Simulation summary

C7H3ClN2O2 (P-1) (at 3 GPa) was studied in LDA (remark: doubtful), where its effective mass of electrons equals 5.38 m0.

Within r2SCAN+D3(BJ), monoclinic benzene (C6H6) (P21/c) (+3% biaxial strain in the (001) plane, other dimensions held) is found to have an effective mass of electrons of 1.51 m0.

Within LDA, C6H14N4O6 (P21/c) (+3% biaxial strain in the (100) plane) (remark: doubtful) is found to have an effective mass of electrons of 7.43 m0.

AgAlInLiS4 (I-4) (+2.25% shear strain between [001] and [100]) was studied in GGA-PBEsol, where its effective mass of electrons equals 0.26 m0.